HSE run on tetragonal Sc2FeAl4Si2 (space group I4/mmm, tetragonal) finished: lowest q = 0 optical phonon frequency ν_opt (minus sign if imaginary) = 122.4 1/cm
GGA-PBEsol run on hexagonal InAl11O17 (space group P63/mmc, hexagonal), +2% biaxial strain parallel to (10-10) finished: volume = 11.1 Å³/atom
r²SCAN run on rhombohedral Zn3Ga2Se6 (space group R3, rhombohedral), +2% biaxial strain parallel to (10-10) finished: CBM effective mass = 0.17 m_e
r²SCAN run on Ni2RhAl5 (space group Imm2) finished: average DOS within approximately ±0.2 eV of the Fermi level = 0.294 states/eV per atom
PET-OMat-S (machine-learned potential) run on monoclinic WMoP2As2 (space group Cm, monoclinic), +1.5% biaxial strain parallel to (010) finished: volume = 16.3 Å³/atom
HSE12 run on orthorhombic La2YBiTe2 (space group Imm2, orthorhombic), +2.4% strain along [001], no Poisson relaxation finished: average DOS within approximately ±0.2 eV of the Fermi level = 0.415 states/eV per atom, E(ε) − E(0) = 5.595 meV per atom, σ (uniaxial, tension positive) = 2.196 GPa
r²SCAN run on A15 V3Au (space group Pm-3n, cubic) finished: unit cell dimension a = 4.845 Å, density = 10.22 g/cc, avg. NN distance r_NN = 2.494 Å, minimum first-shell distance around Au = 2.708 Å, maximum distance from Au to its first-shell neighbors = 2.708 Å; vs lab value: a = 4.88 Å (A15)
HSE run on hexagonal TaCr2AlC2 (space group P63/mmc, hexagonal) finished: calculated bandgap energy = 0.00 eV
PET-OMAD-S (machine-learned potential) run on orthorhombic MgAsP (space group Pna21, orthorhombic) finished: heat of formation = -0.27 eV/atom
HSE run on Pb6STe5 (space group C2/m), -2% biaxial strain in the (010) plane finished: calculated lowest direct band-gap energy E_dir = 1.018 eV
EAM (force field) run on orthorhombic TiCoPtAl (space group Pmma, orthorhombic), ε_[010] = +0.75%, uniaxial finished: E(ε) − E(0) = 0.209 meV per atom, σ (uniaxial, tension positive) = 0.618 GPa
PBEsol+DMFT run on hexagonal vanadium ditelluride (VTe2) (space group P63mc, hexagonal), +1.5% biaxial strain parallel to (0001) finished: maximum PM-phase persistent d-shell moment = 0.999 μ_B, largest instantaneous d-electron local moment = 2.134 μ_B, QP mass enhancement = 1.983
r²SCAN run on monoclinic Ba3Au4In2 (space group C2/m, monoclinic), ε_[010] = -0.8%, uniaxial finished: unit cell dimension a = 12.58 Å, b = 4.774 Å, lattice constant c = 9.684 Å, density = 8.936 g/cc, avg. NN distance r_NN = 3.003 Å, minimum first-shell distance around Ba = 3.314 Å
N12 run on CrAs2 (space group Pnn2), at 10 GPa finished: total magnetic moment per atom = 0.00 μ_B/atom
GGA-PBEsol run on trigonal Ge6O (space group P-31m, trigonal) (remark: without LO-TO splitting) finished: maximum zone-center phonon frequency (no LO-TO splitting) = 172 1/cm
r²SCAN run on trigonal TiPbC2 (space group P3m1, trigonal) finished: calculated bandgap energy = 0.00 eV
r²SCAN run on orthorhombic Zr3Ti3C2N4 (space group Pmm2, orthorhombic), ε_[010] = +1.2%, uniaxial finished: maximum distance from N to its first-shell neighbors = 2.295 Å, average transverse strain = -0.227 %
HSE run on Hf2PtGe (space group P21/m), +1.5% biaxial strain in the (001) plane, other dimensions held finished: calculated bandgap energy = 0.00 eV
r2SCAN-L run on Hf2TaPdSi4 (space group Pmm2) (remark: doubtful: it includes the strain energy of another functional's geometry) finished: heat of formation = -0.24 eV/atom
rVV10 run on C7H5IO2 (space group P21), at 1.5 GPa finished: lowest q = 0 optical phonon frequency ν_opt (minus sign if imaginary) = 34.93 1/cm
optB88-vdW+SOC run on BaVF6 (space group R-3) finished: maximum local spin moment = 0.940 μ_B, largest orbital moment magnitude on any atom = 0.076 μ_B
r2SCAN+D3(BJ) run on triclinic C20H10N4S2 (space group P-1, triclinic) finished: unit cell dimension a = 3.771 Å, b = 7.034 Å, lattice constant c = 15.03 Å, density = 1.550 g/cc, avg. NN distance r_NN = 1.201 Å, minimum first-shell distance around H = 1.022 Å
WC run on hexagonal Sc3RuCoGa4 (space group P-6, hexagonal), -2.4% biaxial strain parallel to (0001) finished: calculated bandgap energy = 0.00 eV
SCAN run on cubic NaPbCoH6 (space group F-43m, cubic) finished: heat of formation = -0.06 eV/atom
optPBE-vdW run on TiBi2RuO6 (space group R3) finished: CBM effective mass = 0.43 m_e
GW (G0W0 from HSE06) run on Ti4Co3IrP4 (space group P-43m) finished: threshold energy for strong absorption (10 per micrometer) = 2.596 eV, reflectance at 589 nm = 42.49 %, refractive index at 589 nm = 4.745, extinction coefficient at 589 nm = 0.006, refractive index at 193 nm = 1.788, extinction coefficient at 193 nm = 2.069
rVV10 run on cubic SrPbGe2O6 (space group Fm-3m, cubic), ε_[111] = +0.75%, uniaxial finished: volume = 12.0 Å³/atom
GGA-PBEsol run on monoclinic Cs2Ag2ZrSe4 (space group C2, monoclinic) finished: heat of formation = -0.87 eV/atom
SOGGA11-X run on CdZn3S2Se2 (space group Cmm2), on the lattice of PbZn3S2Se2 finished: calculated lowest direct band-gap energy E_dir = 3.503 eV
GGA-PBEsol run on orthorhombic MoAl (space group Pmma, orthorhombic) finished: volume = 15.0 Å³/atom
AM05 run on cubic NbMn2Ga (space group Fm-3m, cubic) finished: volume = 13.0 Å³/atom
GGA-PBEsol run on tetragonal Zr2MnIr2NiAl2 (space group P-4m2, tetragonal) finished: unit cell dimension a = 4.364 Å, lattice constant c = 6.193 Å, density = 10.34 g/cc, avg. NN distance r_NN = 2.668 Å